Calculated properties

Formula, Space group, System, Functional, Azimuthally averaged tensile surface stress [N/m]
VIr3, Pm-3m, "(110) surface, ending in half a plane of Ir over VIr", r2SCAN, 1.4
YSc2, C2/m, "(100) surface, ending in Y over Sc", r2SCAN, 1.2
CuLuSi(10-12) surface, "P6_3/mmc, #194", terminated by CuSi over 2 Lu, r2SCAN, 1.5
La3Sn7, Cmmm, "(151) surface, ending in LaSn over 2 Sn, LaSn and 2 Sn", r2SCAN, 0.4
potassium monofluorophosphate(100) surface, "Pnma, #62", terminated by K over F, r2SCAN, 0.0
Mn2NbP12(10-1) surface, "C2/c, #15", terminated by P over 3 P, r2SCAN, 0.0
type-II clathrate germanium(100) surface, -, terminated by 2 Ge over 4 Ge, r2SCAN, -0.6
AlBiS2(100) surface, "C2/c, #15", terminated by a half layer of Bi over S, r2SCAN, 0.3
CuBa2TeO6(010) surface, "P-1, #2", terminated by Ba over O, r2SCAN, 0.7
TiK2F5(001) surface, "Pnma, #62", "terminated by K over 2 F, K and 2 F", r2SCAN+U, 0.0
gamma′-tetracobalt nitride(111) surface, -, terminated by a half layer of N over 4 Co, r2SCAN, 2.0
YMgCu4, F-43m, "(100) surface, ending in half a plane of Mg over 2 Cu", r2SCAN, 0.9